Calculated properties

r²SCAN+rVV10 run on amorphous HfO2 carrying chemisorbed O-MoH(C5H5)2* (from MoCp2H2 + O-H*, H2 eliminated), 6.7 OH per nm², H2 adsorbed, supercell area of 1.19 nm² (remark: not checked against measurements; one patch of a glass that a learned potential made; the reference surface relaxed to a lower form) finished: E_ads of the molecule (negative = bound) = -0.12 eV